Relaxed structures from a DFT study of a P vacancy near the interface of Al2O3 on In-terminated InP(001)

They can include metastable forms and reference structures, such as a clean host or a free molecule. Learned potentials proposed many of the starting structures, and made any amorphous part.

A periodic cell (Al116H4In112O196P95, net moment 1 μB), relaxed in HSE06:
523
Lattice="11.8136 11.8136 0 -11.8136 11.8136 0 0.3338 0.4991 31.6408" pbc="T T T"
In -5.385 5.708 0.017
In -5.39 17.519 0.017
O -3.941 10.809 0.111
O 7.859 10.807 0.11
In -11.304 11.943 0.078
In 0.514 11.931 0.082
In -2.841 3.056 0.158
In 2.741 3.317 0.241
In -0.328 6.301 0.175
In -2.838 14.871 0.156
In -0.337 18.127 0.184
In 2.744 15.108 0.25
In -5.74 11.831 0.443
In 6.06 11.827 0.442
In -2.894 9.212 0.91
In 8.905 9.212 0.912
In -8.883 9.089 0.984
In 2.929 9.072 0.98
P 4.515 4.736 1.577
P 4.509 16.552 1.57
P -1.53 4.641 1.706
P -4.395 13.575 1.714
P 7.407 13.573 1.708
P -1.53 16.455 1.709
P 1.537 1.708 1.829
P -4.49 7.466 1.79
P 7.306 7.467 1.79
P 1.547 13.49 1.846
P 1.358 7.403 1.853
P -1.17 10.747 1.879
P 10.625 10.761 1.864
P 1.352 19.238 1.855
P -7.269 10.625 2.05
P 4.538 10.608 2.052
In 0.003 3.193 3.199
In 3.051 6.054 3.236
In -2.842 12.104 3.212
In 8.957 12.107 3.214
In 0.01 14.995 3.186
In -5.914 15.071 3.161
In 5.886 15.066 3.152
In 3.052 17.885 3.221
In -2.959 6.075 3.28
In 0.048 9.087 3.342
In -2.973 17.892 3.273
In 0.038 20.932 3.332
In -5.837 8.978 3.37
In 5.959 8.968 3.387
In -8.843 12.139 3.391
In 2.96 12.086 3.424
P -4.449 4.628 4.746
P 1.535 4.61 4.709
P -4.311 10.556 4.691
P 7.486 10.557 4.694
P 1.535 16.433 4.688
P -1.459 19.393 4.723
P -1.458 1.77 4.755
P -7.405 7.586 4.783
P -1.436 7.555 4.751
P 4.41 7.556 4.808
P -10.279 10.579 4.812
P -7.283 13.584 4.757
P -1.433 13.567 4.755
P 4.52 13.571 4.751
P -4.439 16.441 4.763
P 1.563 10.481 4.864
In 0.022 0.283 6.228
In -2.951 3.186 6.235
In 2.996 3.175 6.241
In -5.887 6.122 6.225
In 0.084 6.103 6.228
In -2.885 9.074 6.205
In 8.917 9.083 6.208
In -5.813 12.032 6.171
In 0.035 12.036 6.202
In 5.972 12.013 6.178
In -2.914 15.005 6.227
In 2.992 14.996 6.215
In 0.069 17.939 6.171
In 5.925 6.107 6.263
In -8.819 9.107 6.269
In 2.983 8.973 6.382
P 1.485 1.763 7.735
P 4.459 4.628 7.741
P -1.444 4.656 7.686
P -4.408 7.632 7.675
P 7.427 7.616 7.685
P -1.404 10.529 7.694
P -7.317 10.601 7.685
P 4.491 10.555 7.702
P 10.376 10.574 7.681
P -4.344 13.483 7.689
P 1.52 13.511 7.685
P 7.406 13.497 7.699
P -1.418 16.487 7.678
P 4.451 16.472 7.702
P 1.505 19.425 7.695
P 1.576 7.399 7.883
In -2.936 6.129 9.117
In 0.087 9.044 9.146
In -8.816 12.082 9.144
In -5.827 14.966 9.141
In -5.872 9.107 9.163
In 5.948 9.069 9.176
In -2.87 12.017 9.168
In 3 12.039 9.158
In 8.897 12.031 9.163
In 0.047 14.999 9.153
In 5.931 14.99 9.157
In -2.892 17.966 9.155
In 2.987 17.957 9.164
In 0.035 20.921 9.16
In 0.071 3.312 9.29
In 2.989 5.793 9.508
P -1.47 7.622 10.611
P -10.315 10.607 10.619
P -4.396 10.585 10.639
P 1.502 10.568 10.631
P 7.426 10.553 10.648
P -1.412 13.515 10.643
P 4.458 13.527 10.642
P 10.371 13.52 10.63
P -7.368 13.582 10.619
P -4.375 16.496 10.623
P 1.498 16.5 10.638
P 7.407 16.496 10.619
P -1.42 19.435 10.647
P 4.475 19.424 10.636
P 4.495 7.562 10.656
In 2.942 3.57 11.737
In 2.985 9.057 12.035
In 2.951 20.902 12.047
In 0.059 0.291 12.135
In -2.947 9.103 12.12
In 8.928 9.103 12.115
In 0.044 12.041 12.144
In -5.863 12.122 12.082
In 5.968 12.067 12.094
In -2.881 15.039 12.079
In 2.975 15.024 12.087
In 8.884 15.001 12.053
In 0.045 17.969 12.147
In 5.96 17.967 12.131
In 6.02 6.174 12.167
In -0.172 6.28 12.287
P 1.554 1.968 13.396
P 4.477 4.668 13.537
P 4.451 10.538 13.475
P -7.371 10.582 13.451
P -4.359 13.593 13.55
P -1.476 4.612 13.632
P -4.35 7.599 13.638
P 1.524 7.623 13.603
P -1.473 10.555 13.604
P 10.372 10.594 13.595
P 1.494 13.59 13.587
P 7.434 13.577 13.562
P -1.416 16.469 13.622
P 4.465 16.475 13.578
P 1.512 19.474 13.617
P 7.528 7.613 13.655
In -8.801 12.189 14.794
In 3.027 12.061 14.905
In 3.024 6.098 15.035
In -5.861 9.202 14.95
In 5.99 9.177 14.959
In -2.916 12.117 15.046
In 8.91 12.114 15.044
In -5.887 15.008 15.039
In 2.99 17.948 15.037
In 0.069 3.194 15.117
In -0.058 9.044 15.112
In 5.923 14.994 15.06
In -0.041 20.886 15.105
In -2.898 6.097 15.179
In 0.023 15.02 15.159
In -2.84 17.906 15.173
P -10.393 10.829 16.308
P 4.603 7.592 16.426
P 1.402 10.743 16.369
P -7.185 13.302 16.419
P 4.632 13.285 16.448
P 4.582 19.431 16.427
P -4.553 10.782 16.453
P 7.272 10.783 16.457
P 1.559 4.704 16.579
P -1.427 13.475 16.629
P 10.403 13.494 16.604
P -4.391 16.403 16.614
P 7.398 16.402 16.633
P 1.56 16.519 16.586
P -1.328 7.457 16.722
P -1.303 19.292 16.727
In 2.955 9.11 17.439
In 2.938 20.989 17.403
In -3.022 9.12 17.52
In 8.802 9.12 17.52
In -8.774 14.75 17.649
In 3.032 14.746 17.651
In 6.312 6.434 17.954
In -5.533 6.452 17.956
In 0.303 0.468 18.145
In -3.007 14.795 18.145
In 8.822 14.798 18.139
In 0.292 12.267 18.159
O 1.485 19.796 18.334
O 1.477 7.95 18.357
In -5.784 12.16 18.448
In 0.483 6.158 18.462
In 6.038 12.158 18.458
In 0.497 17.992 18.459
O -4.537 8.112 18.584
O 7.282 8.11 18.581
O 1.491 2.043 18.77
O 1.484 13.845 18.77
O -4.067 13.213 19.139
O 7.76 13.219 19.136
O -7.403 15.126 19.155
O 4.405 15.123 19.155
H -2.227 4.041 19.27
O 2.685 10.125 19.299
O -9.136 10.151 19.288
O -3.199 10.221 19.342
O 8.616 10.222 19.341
H -2.245 15.849 19.28
O 3.33 5.972 19.677
Al 1.306 8.995 19.746
O -7.503 12.49 19.746
O 3.324 17.785 19.673
Al 1.315 20.822 19.737
O -6.188 10.253 19.803
O 5.63 10.251 19.805
O 4.308 12.483 19.752
O 0.66 4.588 19.907
Al -4.69 9.289 19.912
Al 7.128 9.286 19.909
O 0.659 16.401 19.9
Al 4.556 4.813 20.003
O -0.395 9.344 20.007
Al 4.549 16.624 20.003
O -5.787 17.635 19.952
O 6.018 17.637 19.95
O -0.385 21.164 20.008
O -0.316 11.789 20.072
O 11.495 11.798 20.054
Al 1.092 2.913 20.238
Al 1.088 14.726 20.235
Al -1.735 10.643 20.32
Al 10.083 10.644 20.314
Al -7.849 10.841 20.315
Al 3.967 10.834 20.319
O -0.12 6.932 20.616
O -0.112 18.748 20.609
Al -7.462 14.038 20.743
Al 4.349 14.035 20.743
O -0.431 2.458 21.009
Al -3.886 13.225 20.953
Al 7.933 13.228 20.951
O -0.434 14.27 21.009
O 2.238 8.314 21.098
O -5.595 13.986 21.123
O 6.22 13.986 21.117
Al 3.036 18.602 21.149
O 2.245 20.134 21.088
O 2.563 2.92 21.226
Al 3.039 6.786 21.153
O 2.56 14.732 21.225
O -2.322 12.249 21.327
O 9.496 12.25 21.325
Al 0.393 5.484 21.394
O -4.694 8.218 21.373
O 7.125 8.216 21.371
Al 0.392 17.296 21.387
Al -5.658 6.7 21.527
Al 6.16 6.7 21.528
Al -0.875 8.326 21.496
Al -0.868 20.141 21.491
O -2.281 9.522 21.59
O -7.1 15.816 21.587
O 4.712 15.813 21.586
O -2.276 21.336 21.586
O -3.314 14.86 21.695
O 8.502 14.862 21.692
Al -0.475 12.597 21.786
Al 11.342 12.596 21.778
O -8.664 10.639 21.974
O 3.15 10.637 21.979
Al -1.589 3.242 22.138
O 2.058 5.629 22.135
O 4.499 6.885 22.134
O -4.544 11.953 22.139
O 7.273 11.955 22.135
Al -1.59 15.055 22.136
Al -5.153 15.474 22.125
Al 6.659 15.473 22.121
O 2.055 17.443 22.131
O 4.495 18.698 22.132
O -7.571 12.966 22.336
O 4.244 12.968 22.338
O -0.939 4.877 22.401
O -0.939 16.69 22.397
O -10.609 12.706 22.541
O 1.203 12.704 22.545
O -4.936 17.24 22.544
O 6.876 17.24 22.541
Al 3.02 4.061 22.591
O -1.986 7.374 22.629
Al 2.128 9.243 22.622
Al 3.017 15.874 22.59
O -1.979 19.187 22.625
Al 2.13 21.057 22.618
Al -3.379 8.552 22.67
O 0.309 9.036 22.679
Al -3.373 20.366 22.667
O 0.314 20.847 22.678
Al -5.898 12.873 22.812
Al 5.918 12.872 22.808
Al -2.897 11.509 23.005
Al 8.92 11.51 23.001
Al -8.995 12.122 22.99
Al 2.819 12.123 22.99
O -1.001 11.444 23.188
O 10.817 11.443 23.182
O -0.883 2.293 23.456
O -0.884 14.105 23.455
O -5.356 14.473 23.57
O 6.462 14.472 23.565
Al -1.621 6.012 23.653
Al -1.619 17.825 23.65
O 1.568 3.705 23.765
O 2.854 8.086 23.778
O -3.309 9.968 23.845
O 8.509 9.968 23.841
O 1.566 15.52 23.766
O 2.852 19.9 23.775
O 4.103 4.732 23.873
O 4.1 16.546 23.87
Al 0.98 2.022 23.951
Al 3.781 6.546 23.976
O -4.246 7.695 24.017
Al -0.079 10.207 23.971
Al 0.981 13.835 23.953
Al 3.778 18.359 23.973
O -4.24 19.51 24.015
Al -0.077 22.019 23.968
Al -4.644 6.007 24.243
O 1.751 10.312 24.226
O -3.032 12.909 24.159
O 8.784 12.908 24.157
Al -4.644 17.824 24.245
O 1.754 22.127 24.223
O -2.941 5.187 24.449
O -2.938 17.002 24.45
O -9.069 13.02 24.54
O 2.745 13.022 24.541
O -0.146 6.343 24.599
O -5.71 12.236 24.586
O 6.106 12.235 24.583
O -0.147 18.155 24.6
Al -4.535 13.538 24.796
Al 7.282 13.537 24.792
Al 1.134 5.089 24.865
O 5.279 6.84 24.856
Al 1.134 16.901 24.868
O 5.273 18.648 24.859
Al -1.583 13.456 25.115
Al 10.232 13.457 25.115
Al 2.364 8.953 25.241
Al 2.363 20.767 25.239
Al -3.676 8.952 25.283
Al 8.141 8.953 25.28
O 0.203 1.419 25.416
O 2.568 5.941 25.381
O -0.853 9.561 25.411
O 0.203 13.232 25.416
Al -6.828 16.348 25.389
Al 4.981 16.359 25.39
O -5.089 16.565 25.413
O 6.721 16.565 25.412
O 2.568 17.753 25.382
O -0.851 21.375 25.409
O -5.487 9.565 25.59
O 6.329 9.567 25.588
O -2.406 7.585 25.753
O -2.404 19.399 25.755
Al -3.36 4.129 25.906
Al -0.49 7.757 25.873
Al -3.357 15.944 25.906
Al -0.489 19.57 25.874
O -1.657 3.323 25.989
O -1.655 15.137 25.991
Al -6.438 8.16 26.052
Al 5.377 8.162 26.051
Al -5.768 11.242 26.064
Al 6.046 11.244 26.062
Al -8.166 13.197 26.062
Al 3.647 13.202 26.062
O -7.251 14.765 26.133
O 4.557 14.773 26.133
O -4.035 14.306 26.237
O 7.777 14.305 26.235
O 1.209 8.306 26.375
O 3.695 8.741 26.354
O 1.209 20.12 26.374
O 3.694 20.554 26.353
O 0.997 4.278 26.451
O -2.123 12.282 26.504
O 9.69 12.282 26.504
O 0.998 16.092 26.454
O -7.278 11.815 26.747
O 4.536 11.818 26.744
O -3.254 9.722 26.887
O 8.561 9.723 26.885
Al -1.578 10.519 26.884
Al 10.237 10.519 26.882
Al 0.713 0.974 27
O 4.462 5.315 27.005
Al 0.712 12.788 27.001
O 4.459 17.132 27.011
Al 2.581 5.081 27.139
Al 2.579 16.895 27.144
Al -0.438 3.591 27.247
O -0.754 6.537 27.205
Al -2.518 6.645 27.238
O -5.286 7.453 27.25
O 6.53 7.453 27.247
O 0.214 11.175 27.246
O -0.753 18.351 27.209
Al -2.517 18.459 27.239
O 0.213 22.987 27.244
O -9.46 13.243 27.308
O 2.353 13.245 27.309
Al -0.438 15.406 27.252
O -3.211 5.054 27.443
O -4.913 12.088 27.417
O 6.9 12.087 27.416
O -3.209 16.868 27.444
Al -3.426 13.108 27.6
Al 8.386 13.108 27.599
Al 2.568 8.081 27.74
Al 2.568 19.896 27.741
Al -7.04 15.453 27.892
Al 4.772 15.455 27.893
O -0.306 1.996 28.051
O 1.898 6.422 28.105
O -0.305 13.809 28.053
O 1.898 18.238 28.108
Al -4.173 8.864 28.249
Al 7.641 8.865 28.246
Al 5.523 6.322 28.261
Al 5.52 18.138 28.266
O 3.035 3.788 28.362
O -1.023 9.426 28.42
O 3.034 15.603 28.369
O -1.023 21.241 28.421
O 4.129 7.542 28.53
Al -6.455 12.173 28.541
Al 5.357 12.173 28.537
O 4.128 19.36 28.533
Al 0.247 6.134 28.561
O -5.737 9.679 28.637
O 6.076 9.677 28.632
O -6.962 13.889 28.633
O 4.851 13.889 28.631
O -5.693 16.439 28.64
O 6.119 16.44 28.643
Al 0.247 17.949 28.567
O -2.995 7.477 28.659
O -2.995 19.292 28.659
O -0.161 4.431 28.824
O 1.978 9.524 28.845
Al 0.387 10.366 28.775
O -3.294 14.501 28.754
O 8.519 14.502 28.751
O -0.156 16.244 28.83
O 1.977 21.341 28.846
Al 0.385 22.182 28.774
Al -8.78 13.734 28.938
Al 3.033 13.732 28.94
Al -3.968 16.074 28.915
Al 7.845 16.075 28.915
O -2.626 12.144 29.056
O 9.184 12.145 29.058
O -8.149 11.945 29.335
O 3.664 11.942 29.332
Al -1.166 13.035 29.428
Al 10.644 13.037 29.426
Al -6.662 8.549 29.566
Al 5.153 8.545 29.562
Al -1.821 8.402 29.673
O -3.348 9.55 29.748
O 8.463 9.552 29.746
Al -1.825 20.218 29.675
O -0.352 7.11 29.818
O -0.351 18.926 29.824
O -5.736 7.08 29.945
O 6.078 7.076 29.941
O -0.038 11.707 29.91
O -0.039 23.524 29.907
Al -8.81 10.501 29.961
Al 3.006 10.497 29.959
Al -3.795 11.208 29.992
Al 8.013 11.21 29.991
O -5.39 12.033 30.032
O 6.417 12.032 30.03
O 1.711 2.147 30.144
O 1.713 13.953 30.148
Al 0.548 3.492 30.181
Al 0.552 15.301 30.187
O -3.729 4.825 30.631
O -3.729 16.638 30.632
O -0.933 2.495 30.727
O -7.668 9.367 30.707
O 4.149 9.363 30.704
O -0.931 14.305 30.729
H 4.254 14.821 30.875
H -7.566 14.857 30.854
O 1.263 4.73 31.209
O 1.269 16.525 31.226
O -1.464 8.434 31.427
O -9.711 10.837 31.425
O 2.105 10.826 31.424
O -1.476 20.247 31.431
